Calculated properties

NaCl-type GaN was studied in r2SCAN meta-GGA, where its magnetic moment equals 0.00 Bohr magnetons per atom.
Au3Ta (space group #221) was studied in r2SCAN meta-GGA, where its magnetic moment equals 0.00 Bohr magnetons per atom.
Li7NbO6 (space group #146) was studied in HSE06 hybrid DFT, where its magnetic moment equals 0.00 Bohr magnetons per atom.
melilite-type Na2O7V2Zn was studied in HSE06 hybrid DFT, where its magnetic moment equals 0.00 Bohr magnetons per atom.
Within r2SCAN meta-GGA, Ho3PS2 (space group #71) (remark: 4f moments left out) is found to have a magnetic moment of 0.00 Bohr magnetons per atom.
Within r2SCAN+rVV10, Co3FeGe (space group #63) is found to have a magnetic moment of 1.49 Bohr magnetons per atom.
Mg3O6W (space group #14) was studied in HSE06 hybrid DFT, where its magnetic moment equals 0.00 Bohr magnetons per atom.
NbSe3Ta (space group #11) was studied in r2SCAN+rVV10, where its magnetic moment equals 0.00 Bohr magnetons per atom.